Simulation summary

Q: What does HSE06+D3 give for CS14 [R-3m]?
A: The electron effective mass is 0.67 m0.

Task: estimate the r2SCAN result for Pb2SnSiAs4 [I-4].
Answer: electron effective mass 0.48 m0

Q: What does vdW-DF-C09 give for Ba2PbTiO6 [Fm-3m] (+3% biaxial strain in the (001) plane)?
A: The electron effective mass is 0.33 m0.

Q: What does sX-LDA give for Al2NP [Pmn21] (remark: doubtful)?
A: The electron effective mass is 0.37 m0.

Task: estimate the PBEsol result for SnGe3O8 [C2/m] (uniaxial strain ∥ [100]: -1%).
Answer: electron effective mass 0.21 m0

Q: What does r2SCAN+rVV10 give for Hf2SnSSe5 [P3m1] (+2% biaxial strain parallel to (0001))?
A: The electron effective mass is 0.47 m0.

Task: estimate the r2SCAN+SOC result for KYbBr3 (potassium ytterbium bromide) [Pm-3m] (-0.75% biaxial strain parallel to (111)).
Answer: electron effective mass 0.38 m0

Task: estimate the LDA result for Ge2Bi2Te5 [P1] (ordered P1 structure with 61% unlike-atom pairs).
Answer: electron effective mass 0.13 m0

Q: What does GLLB-SC give for SnTeS4 [P2/m] (+4.5% shear deformation between [100] and [010])?
A: The electron effective mass is 0.50 m0.

Task: estimate the MS1 result for C6H12N4O8Ge [P-1] (remark: doubtful).
Answer: electron effective mass 9.14 m0

Task: estimate the r2SCAN result for Cd2CrAl3O8 (cadmium chromium aluminum oxide) [R-3m].
Answer: electron effective mass 0.34 m0

Q: What does GLLB-SC give for sodium cyanamide (Na2CN2) [C2/m]?
A: The electron effective mass is 0.67 m0.

Task: estimate the mBJ+SOC result for aluminium telluride (Al2Te3) [I4_1md].
Answer: electron effective mass 0.45 m0

Task: estimate the HSE06 result for iron disilicide (FeSi2) [Cmce].
Answer: electron effective mass 2.77 m0

Q: What does TASK give for HfTiS4 (hafnium titanium sulfide) [P-3m1]?
A: The electron effective mass is 1.12 m0.

Task: estimate the optB88-vdW result for C4H10Te [P1].
Answer: electron effective mass 0.83 m0